{"compound": "amorphous SiO₂ surface with an OH density of 4.1 nm⁻²", "system": "reaction O-H* + GaMe3 → O-GaMe2* + CH4 (GaMe3 = trimethylgallium) at a full inhibitor layer of (dimethylamino)trimethylsilane (bound by SiMe3(NMe2) + H* → SiC3H9* + C2H7N; 2.8 per nm²), less one molecule per cell,, supercell area of 1.45 nm²", "method": "r²SCAN+rVV10", "remark": "one patch of a glass that a learned potential made; the slab has a lower form", "Bader partial charge on the reacting O atom in the transition-state structure [e]": -1.49, "Bader partial charge on the reacting H atom in the transition-state structure [e]": 0.51, "Bader partial charge on the reacting Ga atom in the transition-state structure [e]": 1.44, "Bader partial charge on the reacting C atom in the transition-state structure [e]": -0.47}